Relaxed structures from a DFT study of an O vacancy near the interface of SiO2 on Si(001) (model 2)

They can include metastable forms and reference structures, such as a clean host or a free molecule. Learned potentials proposed many of the starting structures, and made any amorphous part.

A reaction's end (ClH7O83Si167), relaxed in r2SCAN:
258
Lattice="12.1738 0 0 0 12.1738 0 0.0833 -0.0539 29.9199" pbc="T T T"
H 12.116 8.199 0.061
Si 9.061 6.96 0.195
Si 7.015 10.761 0.541
Si 4.098 5.255 0.663
O 7.843 7.942 0.652
Si 0.923 0.42 0.82
O 8.601 5.582 0.913
H 3.512 1.242 1.114
Si 10.056 3.022 1.105
O 3.838 6.804 1.052
Si 11.153 7.766 1.089
O 2.03 11.429 1.14
Si 4.896 1.772 1.221
Si 0.019 4.107 1.231
Si 10.895 11.657 1.256
Si 7.305 8.847 1.933
O 2.97 9.106 1.882
Si 6.133 0.064 2.213
Si 8.722 4.607 2.227
Si 1.123 2.341 2.305
Si 4.723 3.769 2.372
Si 3.524 7.655 2.411
Si 9.909 1.158 2.487
Si 12.042 6.081 2.467
Si 10.977 9.666 2.461
Si 2.498 10.57 2.452
Si 6.728 4.28 3.532
Si 5.574 8.002 3.499
Si 7.916 0.667 3.637
Si 9.017 9.193 3.618
Si 4.339 11.501 3.613
Si 2.946 3.01 3.684
Si 1.783 6.683 3.707
Si 10.259 5.468 3.821
Si 0.62 10.228 3.825
Si 11.636 1.816 3.881
Si 6.114 6.129 4.896
Si 3.665 1.165 4.978
Si 7.295 2.483 4.99
Si 9.622 7.356 5.046
Si 4.924 9.715 5.01
Si 8.476 10.996 5.017
Si 2.375 4.842 5.053
Si 0.036 12.109 5.133
Si 10.956 3.661 5.159
Si 1.205 8.436 5.168
Si 4.275 5.478 6.309
Si 1.883 0.561 6.421
Si 5.475 1.829 6.351
Si 9.097 3.034 6.428
Si 7.841 6.704 6.405
Si 11.486 7.889 6.433
Si 3.089 9.095 6.4
Si 6.688 10.357 6.402
Si 10.32 11.54 6.405
Si 0.602 4.27 6.488
Si 6.081 0.007 7.739
Si 4.864 3.655 7.718
Si 3.662 7.271 7.742
Si 9.723 1.192 7.766
Si 1.235 2.395 7.773
Si 8.483 4.871 7.766
Si 12.126 6.089 7.818
Si 7.263 8.53 7.768
Si 10.924 9.729 7.783
Si 2.473 10.917 7.777
Si 7.904 0.575 9.113
Si 11.572 1.77 9.122
Si 3.052 3.027 9.121
Si 6.668 4.245 9.126
Si 1.819 6.712 9.121
Si 5.446 7.913 9.129
Si 9.094 9.118 9.123
Si 0.611 10.327 9.116
Si 4.282 11.565 9.128
Si 10.304 5.455 9.153
Si 3.647 1.19 10.503
Si 7.262 2.38 10.463
Si 10.933 3.593 10.465
Si 2.427 4.869 10.454
Si 6.075 6.097 10.473
Si 9.709 7.312 10.484
Si 1.214 8.53 10.511
Si 4.861 9.747 10.498
Si 8.516 10.939 10.497
Si 12.184 12.123 10.516
Si 9.097 2.943 11.797
Si 0.595 4.241 11.79
Si 4.252 5.479 11.819
Si 7.889 6.727 11.84
Si 11.527 7.925 11.848
Si 1.841 0.546 11.894
Si 5.461 1.784 11.877
Si 3.034 9.181 11.874
Si 6.69 10.352 11.851
Si 10.357 11.485 11.878
Si 1.243 2.434 13.147
Si 8.472 4.812 13.056
Si 12.111 6.061 13.127
Si 3.671 7.33 13.15
Si 9.704 1.128 13.2
Si 4.871 3.656 13.184
Si 7.35 8.583 13.235
Si 10.965 9.691 13.333
Si 6.014 12.11 13.263
Si 2.408 10.918 13.377
Si 11.585 1.798 14.445
Si 10.243 5.386 14.423
Si 1.78 6.744 14.388
Si 3.06 3.044 14.53
Si 6.729 4.255 14.506
Si 5.509 7.946 14.515
Si 7.867 0.482 14.576
Si 9.14 9.116 14.735
Si 0.575 10.281 14.797
Si 4.251 11.499 14.765
Si 2.47 4.991 15.711
Si 7.411 2.42 15.8
Si 10.968 3.611 15.782
Si 6.346 6.18 15.808
Si 9.415 7.033 15.881
Si 12.122 0.11 15.968
Si 3.67 1.288 15.988
Si 1.111 8.272 16.061
Si 4.827 9.551 16.116
Si 8.473 10.951 16.151
O 7.868 6.606 16.439
Si 0.478 4.69 16.994
Si 4.204 6.024 17.008
Si 10.091 0.242 17.214
Si 5.619 1.988 17.19
Si 9.345 2.565 17.158
Si 11.543 6.913 17.159
Si 1.726 0.954 17.274
Si 3.194 8.214 17.338
Si 6.71 9.948 17.537
O 5.467 3.359 18.067
O 6.139 0.864 18.239
H 2.077 12.095 18.281
Si 1.426 3.049 18.413
O 9.094 3.298 18.631
Si 4.311 4.354 18.616
O 11.324 7.383 18.732
O 2.99 3.412 18.768
O 10.508 9.916 18.752
O 3.01 8.583 18.941
Si 6.011 11.622 18.997
Si 7.255 8.395 19.348
Si 10.633 11.466 19.259
O 8.844 7.978 19.418
O 6.29 7.067 19.465
Si 10.384 8.475 19.467
O 4.497 11.517 19.576
O 0.615 2.833 19.804
Cl 1.701 5.72 19.761
O 12.13 11.739 19.849
O 4.789 4.933 20.055
Si 8.945 3.082 20.23
O 6.998 11.608 20.284
H 0.587 6 20.377
O 8.081 1.761 20.527
O 9.618 11.747 20.5
Si 5.373 6.336 20.613
Si 3.009 8.408 20.557
H 6.969 9.156 20.582
O 2.35 0.052 20.865
O 10.4 2.841 20.877
O 10.999 8.703 20.945
Si 8.212 0.218 20.99
O 8.242 4.345 20.969
O 4.126 7.306 21.01
Si 3.717 11.359 20.979
O 1.499 8.192 21.129
Si 11.971 2.739 21.18
O 3.444 9.799 21.236
Si 0.773 12.118 21.201
O 0.192 1.316 21.837
O 11.815 6.456 21.787
Si 12.21 8.044 21.791
O 6.315 5.917 21.873
O 0.144 3.915 22.223
O 4.617 11.86 22.218
Si 7.325 4.705 22.269
O 0.635 10.958 22.299
H 8.121 0.093 22.446
O 6.55 3.353 22.73
Si 12.024 5.322 22.934
O 12.158 8.68 23.279
O 8.215 5.175 23.547
Si 12.178 10.275 23.604
O 1.14 5.814 23.744
Si 4.59 0.053 23.785
O 10.687 10.865 23.8
O 4.909 1.625 23.877
O 10.775 5.332 23.932
Si 6.104 2.659 24.126
O 3.124 11.899 24.389
Si 9.408 4.803 24.582
O 5.696 11.432 24.639
O 9.567 3.197 24.744
O 7.336 1.874 24.842
O 8.194 10.686 24.794
O 0.932 10.548 24.905
O 3.234 5.205 25.014
O 5.573 6.411 24.954
O 6.311 8.919 24.955
O 5.547 3.813 25.096
Si 9.71 11.144 25.057
Si 1.654 5.411 25.208
O 9.659 0.576 25.304
Si 6.713 10.428 25.361
Si 8.831 1.955 25.472
Si 4.745 5.136 25.505
Si 2.376 11.002 25.497
O 0.956 3.99 25.608
Si 6.034 7.644 25.888
O 3.283 9.72 25.89
O 9.187 5.501 26.031
O 1.297 6.627 26.219
O 10.312 10.188 26.214
O 2.903 2.492 26.566
O 7.371 7.278 26.717
O 0.442 1.57 26.819
Si 1.361 2.928 26.774
O 2.163 11.794 26.888
O 8.749 2.291 27.048
O 4.854 7.95 26.95
O 6.657 10.561 26.992
O 4.726 5.197 27.122
H 3.607 2.669 27.199
Si 8.274 6.053 27.254
Si 3.715 9.028 27.3
O 12.013 8.511 27.497
Si 1.091 7.445 27.606
Si 11.126 9.886 27.568
Si 0.901 0.248 27.674
O 7.302 4.843 27.747
O 12.012 11.218 27.845
O 2.419 8.318 27.952
O 5.434 2.944 28.078
O 1.11 3.714 28.147
Si 5.77 4.537 28.15
O 5.504 0.325 28.267
O 4.393 10.098 28.323
Si 5.818 10.896 28.367
O 9.265 0.177 28.49
O 9.153 6.607 28.503
Si 8.865 1.749 28.55
O 0.916 6.294 28.75
O 9.995 9.809 28.751
Si 5.857 1.704 29.048
O 1.263 0.761 29.171
O 7.449 1.849 29.319
Si 1.303 4.798 29.308
O 9.88 2.661 29.413
O 5.49 5.144 29.614
Si 9.379 11.114 29.576
O 2.881 4.717 29.738

A reaction's end (ClH7O83Si167), relaxed in r2SCAN:
258
Lattice="12.1738 0 0 0 12.1738 0 0.0833 -0.0539 29.9199" pbc="T T T"
H 12.119 8.175 0.052
Si 9.07 6.941 0.204
Si 7.025 10.737 0.529
Si 4.113 5.235 0.663
O 7.85 7.923 0.654
Si 0.935 0.396 0.806
O 8.605 5.566 0.922
H 3.525 1.222 1.108
Si 10.066 2.999 1.083
O 3.864 6.786 1.05
Si 11.164 7.745 1.087
O 2.045 11.409 1.132
Si 4.911 1.75 1.211
Si 0.03 4.086 1.209
Si 10.909 11.63 1.246
Si 7.314 8.83 1.932
O 2.988 9.085 1.876
Si 6.145 0.042 2.203
Si 8.736 4.578 2.223
Si 1.135 2.321 2.288
Si 4.738 3.745 2.366
Si 3.541 7.635 2.407
Si 2.514 10.55 2.443
Si 9.921 1.137 2.47
Si 12.056 6.054 2.456
Si 10.991 9.644 2.458
Si 6.741 4.257 3.529
Si 5.588 7.982 3.5
Si 7.929 0.646 3.625
Si 9.03 9.173 3.612
Si 4.354 11.48 3.606
Si 2.958 2.987 3.674
Si 1.798 6.658 3.697
Si 10.275 5.443 3.813
Si 0.638 10.205 3.817
Si 11.647 1.797 3.863
Si 6.13 6.108 4.894
Si 3.679 1.145 4.969
Si 7.309 2.46 4.983
Si 2.393 4.82 5.045
Si 9.638 7.333 5.037
Si 4.938 9.696 5.008
Si 8.489 10.977 5.009
Si 10.973 3.638 5.15
Si 0.051 12.089 5.114
Si 1.221 8.411 5.159
Si 5.489 1.808 6.344
Si 4.292 5.455 6.306
Si 1.893 0.543 6.407
Si 9.113 3.015 6.418
Si 7.859 6.687 6.402
Si 11.501 7.866 6.425
Si 3.103 9.07 6.395
Si 6.704 10.34 6.399
Si 10.34 11.518 6.387
Si 0.619 4.25 6.479
Si 6.096 -0.01 7.734
Si 9.749 1.169 7.744
Si 4.883 3.632 7.716
Si 3.68 7.248 7.742
Si 1.253 2.377 7.763
Si 8.502 4.853 7.76
Si 12.143 6.067 7.811
Si 7.282 8.514 7.768
Si 10.936 9.707 7.77
Si 2.477 10.897 7.76
Si 7.938 0.553 9.092
Si 11.588 1.753 9.109
Si 3.067 3.007 9.117
Si 6.691 4.223 9.123
Si 1.833 6.688 9.118
Si 5.466 7.893 9.129
Si 9.115 9.103 9.126
Si 0.618 10.307 9.104
Si 4.281 11.549 9.107
Si 10.322 5.435 9.151
Si 7.317 2.354 10.443
Si 3.66 1.166 10.496
Si 10.95 3.571 10.459
Si 2.442 4.846 10.454
Si 6.098 6.073 10.476
Si 9.729 7.293 10.484
Si 1.22 8.511 10.499
Si 4.855 9.736 10.476
Si 8.538 10.931 10.497
Si 12.196 12.108 10.501
Si 5.516 1.74 11.823
Si 9.13 2.929 11.815
Si 0.606 4.214 11.789
Si 4.27 5.455 11.818
Si 7.917 6.699 11.847
Si 6.682 10.351 11.814
Si 1.845 0.522 11.887
Si 11.544 7.909 11.852
Si 3.033 9.162 11.86
Si 10.378 11.499 11.885
Si 1.252 2.405 13.148
Si 4.953 3.6 13.114
Si 8.52 4.795 13.092
Si 12.119 6.034 13.126
Si 3.656 7.313 13.142
Si 9.746 1.134 13.247
Si 7.309 8.578 13.179
Si 10.975 9.695 13.317
Si 6.043 12.096 13.256
Si 2.41 10.893 13.372
Si 3.161 2.942 14.424
Si 1.788 6.665 14.398
Si 11.623 1.82 14.529
Si 6.748 4.238 14.503
Si 10.284 5.399 14.48
Si 5.491 7.933 14.495
Si 7.879 0.5 14.597
Si 9.079 9.181 14.637
Si 4.268 11.466 14.742
Si 0.576 10.26 14.812
Si 2.68 4.879 15.578
Si 9.307 7.122 15.75
Si 7.442 2.438 15.834
Si 6.313 6.166 15.788
Si 11.039 3.665 15.894
Si 12.16 0.096 16.046
Si 3.7 1.243 15.968
Si 1.097 8.205 16.049
Si 4.832 9.539 16.104
Si 8.474 10.962 16.158
O 7.821 6.649 16.386
Si 0.887 4.342 16.919
Si 4.226 5.971 17.023
Si 5.611 1.995 17.186
Si 9.375 2.583 17.219
Si 11.141 7.544 17.161
Si 10.108 0.221 17.276
Si 3.2 8.158 17.283
Si 1.849 0.766 17.373
Si 6.706 9.973 17.543
H 0.917 5.606 17.694
O 5.37 3.341 18.073
O 10.912 8.869 18.094
H 2.246 11.739 18.155
O 6.087 0.874 18.25
Si 1.555 2.842 18.521
Cl 10.89 6.035 18.627
O 9.056 3.309 18.675
Si 4.283 4.353 18.721
O 3.043 8.498 18.885
Si 6.058 11.647 19.039
O 2.963 3.47 19.087
Si 7.179 8.431 19.355
O 6.247 7.088 19.467
O 8.752 7.985 19.47
Si 10.108 8.867 19.509
Si 10.424 11.773 19.51
O 4.558 11.432 19.631
O 0.463 2.89 19.728
O 9.62 10.379 19.673
O 12.014 11.711 19.893
O 4.861 4.935 20.116
Si 8.875 3.28 20.287
O 7.112 11.783 20.271
Si 2.972 8.332 20.495
H 6.836 9.227 20.56
O 9.673 0.441 20.671
O 7.806 2.122 20.657
Si 5.386 6.365 20.656
O 11.129 8.593 20.703
O 2.318 0.074 20.769
O 1.503 7.837 20.937
O 10.326 3.056 20.968
O 8.231 4.601 20.98
O 4.115 7.304 21.016
Si 3.642 11.309 20.953
Si 8.104 0.594 21.078
Si 0.747 -0.021 21.178
Si 11.905 2.802 21.165
O 3.211 9.773 21.166
Si 12.221 7.885 21.637
O 0.149 1.358 21.765
O 11.692 6.378 21.809
O 6.301 6.039 21.958
O 0.225 3.889 22.238
O 4.529 11.736 22.225
Si 7.344 4.845 22.328
O 0.684 11.038 22.317
H 7.935 0.359 22.515
O 6.588 3.478 22.792
Si 12.038 5.29 22.934
O 0.07 8.661 23.069
Si 12.222 10.214 23.53
O 8.27 5.274 23.593
O 4.965 1.589 23.74
O 1.164 5.817 23.718
Si 4.589 0.024 23.766
O 10.713 10.761 23.771
O 10.848 5.247 24.008
Si 6.108 2.658 24.105
O 3.135 11.922 24.425
Si 9.442 4.79 24.609
O 5.706 11.402 24.607
O 9.525 3.173 24.714
O 8.206 10.641 24.749
O 7.317 1.846 24.834
O 6.323 8.88 24.937
O 0.971 10.441 24.851
O 3.244 5.233 25.021
O 5.627 6.344 24.966
Si 9.725 11.097 25.01
O 5.474 3.732 25.122
O 9.659 0.537 25.227
Si 1.658 5.41 25.185
Si 6.725 10.395 25.328
Si 8.824 1.913 25.436
Si 4.747 5.102 25.515
Si 2.382 10.959 25.476
O 0.992 3.974 25.589
Si 6.065 7.605 25.877
O 3.325 9.701 25.864
O 9.233 5.457 26.074
O 1.276 6.617 26.201
O 10.309 10.171 26.201
O 2.918 2.432 26.563
O 7.406 7.257 26.71
O 0.456 1.556 26.805
Si 1.386 2.908 26.754
O 4.875 7.913 26.929
O 2.13 11.727 26.872
O 8.769 2.232 27.018
O 6.674 10.542 26.961
O 4.726 5.171 27.133
H 3.637 2.672 27.157
Si 8.295 6.028 27.264
Si 3.741 8.998 27.273
O 12.024 8.506 27.493
Si 1.098 7.434 27.589
Si 11.122 9.872 27.555
Si 0.895 0.226 27.659
O 7.31 4.823 27.745
O 11.983 11.217 27.841
O 2.435 8.299 27.919
O 5.442 2.921 28.074
O 1.144 3.702 28.126
Si 5.78 4.514 28.152
O 5.518 0.298 28.252
O 4.419 10.064 28.302
Si 5.838 10.869 28.34
O 9.272 0.145 28.487
Si 8.876 1.717 28.53
O 9.164 6.586 28.517
O 0.935 6.284 28.738
O 9.993 9.778 28.741
Si 5.869 1.677 29.035
O 1.272 0.733 29.155
O 7.461 1.826 29.299
Si 1.32 4.785 29.29
O 9.888 2.637 29.391
O 5.508 5.117 29.619
Si 9.387 11.083 29.571
O 2.892 4.706 29.741

A reaction's end (ClH7O83Si167), relaxed in HSE06:
258
Lattice="12.1738 0 0 0 12.1738 0 0.0833 -0.0539 29.9199" pbc="T T T"
H 12.088 8.163 0.076
Si 9.038 6.945 0.247
Si 7.019 10.748 0.558
Si 4.085 5.257 0.694
O 7.827 7.933 0.699
Si 0.925 0.412 0.837
O 8.581 5.58 0.98
Si 10.039 3.015 1.131
O 3.875 6.806 1.097
Si 11.135 7.755 1.12
H 3.521 1.232 1.173
Si 12.17 4.105 1.248
O 2.036 11.436 1.176
Si 4.909 1.758 1.251
Si 10.903 11.646 1.288
O 2.976 9.109 1.913
Si 7.301 8.852 1.968
Si 6.146 0.053 2.235
Si 1.119 2.344 2.31
Si 8.722 4.596 2.277
Si 4.731 3.763 2.388
Si 3.532 7.663 2.441
Si 9.915 1.152 2.51
Si 12.035 6.076 2.491
Si 10.983 9.658 2.49
Si 2.505 10.572 2.479
Si 5.577 8.018 3.531
Si 6.723 4.281 3.563
Si 9.02 9.201 3.64
Si 4.348 11.506 3.631
Si 7.922 0.669 3.657
Si 2.946 3.013 3.689
Si 1.781 6.688 3.721
Si 0.625 10.231 3.846
Si 11.641 1.824 3.892
Si 10.262 5.47 3.852
Si 6.118 6.141 4.913
Si 3.67 1.175 4.984
Si 7.298 2.486 5.008
Si 4.929 9.729 5.035
Si 8.483 11.006 5.035
Si 2.381 4.848 5.059
Si 9.625 7.366 5.062
Si 0.039 12.117 5.143
Si 10.965 3.665 5.175
Si 1.21 8.441 5.184
Si 4.277 5.493 6.315
Si 1.887 0.577 6.424
Si 5.476 1.842 6.359
Si 9.102 3.047 6.437
Si 7.843 6.721 6.418
Si 11.487 7.905 6.444
Si 3.091 9.111 6.413
Si 6.694 10.376 6.417
Si 10.326 11.555 6.415
Si 0.609 4.285 6.496
Si 6.084 0.027 7.745
Si 4.871 3.674 7.719
Si 3.668 7.288 7.746
Si 9.729 1.209 7.769
Si 1.243 2.412 7.774
Si 8.49 4.89 7.769
Si 12.132 6.106 7.821
Si 7.269 8.551 7.777
Si 10.927 9.746 7.791
Si 2.474 10.937 7.782
Si 7.909 0.6 9.112
Si 11.577 1.795 9.118
Si 3.058 3.053 9.116
Si 6.675 4.267 9.123
Si 1.822 6.737 9.118
Si 5.45 7.94 9.129
Si 9.096 9.145 9.133
Si 0.611 10.354 9.118
Si 4.282 11.592 9.125
Si 10.308 5.483 9.154
Si 2.435 4.896 10.443
Si 3.652 1.22 10.495
Si 7.268 2.404 10.458
Si 10.935 3.62 10.453
Si 6.087 6.124 10.462
Si 9.717 7.34 10.489
Si 1.217 8.556 10.503
Si 4.865 9.779 10.489
Si 8.52 10.974 10.499
Si 12.185 12.153 10.513
Si 9.104 2.972 11.786
Si 0.595 4.278 11.766
Si 4.264 5.511 11.799
Si 7.893 6.755 11.836
Si 11.535 7.97 11.848
Si 6.687 10.396 11.842
Si 1.844 0.583 11.878
Si 5.465 1.815 11.866
Si 3.036 9.214 11.856
Si 10.358 11.532 11.88
Si 8.474 4.833 13.045
Si 1.236 2.475 13.118
Si 12.118 6.096 13.106
Si 3.689 7.366 13.119
Si 9.704 1.175 13.207
Si 4.883 3.693 13.161
Si 7.359 8.627 13.208
Si 6.01 -0.022 13.261
Si 10.981 9.749 13.33
Si 2.413 10.955 13.349
Si 1.796 6.786 14.345
Si 11.592 1.857 14.44
Si 10.248 5.423 14.395
Si 3.056 3.087 14.478
Si 6.735 4.272 14.5
Si 5.521 7.991 14.484
Si 7.858 0.533 14.575
Si 9.143 9.172 14.704
Si 4.238 11.527 14.748
Si 0.595 10.365 14.79
Si 2.487 5.03 15.662
Si 7.378 2.446 15.835
Si 10.967 3.668 15.778
Si 6.374 6.225 15.756
Si 9.425 7.088 15.823
Si 3.624 1.331 15.932
Si 12.149 0.205 15.988
Si 1.143 8.339 15.993
Si 4.854 9.59 16.096
Si 8.482 11.001 16.125
O 7.888 6.652 16.39
Si 0.479 4.822 16.934
Si 4.229 6.085 16.925
Si 9.339 2.613 17.147
Si 11.57 7.011 17.062
Si 10.097 0.292 17.186
Si 5.524 1.991 17.166
Si 1.717 1.16 17.31
Si 3.214 8.238 17.273
Si 6.744 9.991 17.515
O 5.238 3.346 18.01
O 5.941 0.866 18.253
H 2.079 0.169 18.35
Si 1.364 3.298 18.466
O 9.096 3.354 18.611
Si 4.278 4.5 18.593
O 11.395 7.458 18.63
O 10.51 9.963 18.734
O 3.017 8.484 18.891
O 2.836 3.833 18.978
Si 5.957 11.611 18.991
Si 10.613 11.512 19.231
Si 7.352 8.456 19.329
O 8.92 7.984 19.351
Si 10.451 8.502 19.413
O 6.369 7.157 19.491
O 4.476 11.325 19.583
O 0.518 3.137 19.833
O 12.106 11.793 19.814
O 4.936 4.993 19.98
Si 8.925 3.091 20.202
O 6.943 11.651 20.272
O 8 1.797 20.425
O 9.566 11.793 20.439
Si 2.99 8.295 20.502
Si 5.471 6.376 20.61
H 7.137 9.25 20.555
O 2.351 0.013 20.81
O 10.347 2.713 20.839
Si 8.168 0.273 20.937
O 11.102 8.68 20.872
H 3.007 3.634 20.958
O 8.284 4.355 20.984
O 4.175 7.285 20.976
O 1.52 7.816 20.972
Si 3.657 11.245 20.97
Si 0.775 -0.026 21.155
Si 11.907 2.792 21.193
O 3.235 9.713 21.214
O 0.257 1.376 21.743
Si 0.079 7.907 21.709
O 11.691 6.404 21.843
O 6.38 5.933 21.879
Cl 3.122 3.291 22.193
O 4.566 11.685 22.221
Si 7.374 4.71 22.29
O 0.595 11.025 22.27
H 8.11 0.178 22.396
O 12.085 3.873 22.351
O 6.608 3.355 22.743
Si 11.949 5.324 23.001
O 0.146 8.662 23.145
Si 12.215 10.231 23.54
O 8.261 5.169 23.569
O 1.128 5.766 23.738
Si 4.618 -0.041 23.766
O 5.029 1.504 23.793
O 10.697 10.73 23.799
Si 6.132 2.615 24.103
O 10.786 5.399 24.103
O 3.16 11.897 24.422
Si 9.414 4.796 24.649
O 5.706 11.316 24.615
O 9.596 3.188 24.767
O 0.96 10.521 24.845
O 8.211 10.642 24.808
O 7.368 1.879 24.859
O 5.606 6.332 24.962
O 6.37 8.835 24.99
Si 9.731 11.097 25.041
O 5.463 3.725 25.054
O 3.218 5.229 25.05
O 9.683 0.54 25.232
Si 1.634 5.401 25.211
Si 6.736 10.357 25.373
Si 8.871 1.924 25.462
Si 4.733 5.078 25.495
Si 2.373 10.987 25.488
O 0.957 3.983 25.647
Si 6.027 7.569 25.909
O 3.27 9.708 25.901
O 9.133 5.449 26.103
O 1.253 6.622 26.21
O 10.314 10.194 26.243
O 2.891 2.461 26.572
Si 1.361 2.915 26.799
O 7.315 7.205 26.808
O 0.43 1.567 26.86
O 4.806 7.892 26.91
O 2.126 11.774 26.873
O 8.808 2.223 27.045
O 6.655 10.531 26.999
O 4.744 5.135 27.11
H 3.601 2.614 27.2
Si 8.238 5.994 27.33
Si 3.701 8.988 27.291
O 12.002 8.506 27.517
Si 1.068 7.429 27.601
Si 11.121 9.88 27.593
Si 0.892 0.234 27.69
O 7.293 4.767 27.823
O 2.402 8.289 27.946
O 12.006 11.207 27.88
O 5.387 2.896 28.112
O 1.145 3.692 28.183
Si 5.747 4.482 28.174
O 5.469 0.271 28.298
O 4.409 10.025 28.328
Si 5.815 10.85 28.374
O 9.286 0.16 28.539
Si 8.867 1.722 28.561
O 9.123 6.568 28.565
O 0.888 6.279 28.744
O 9.997 9.796 28.781
Si 5.837 1.653 29.061
O 1.271 0.731 29.187
O 7.431 1.802 29.286
Si 1.281 4.798 29.326
O 9.837 2.659 29.447
O 5.447 5.117 29.618
Si 9.387 11.095 29.612
O 2.838 4.749 29.813
